Simulation summary

- ZrPdAg in I4mm: rSCAN atomic volume 17.9 Å^3/atom
- intermetallic Co3Ni in No. 166: LDA atomic volume 10.0 Å^3/atom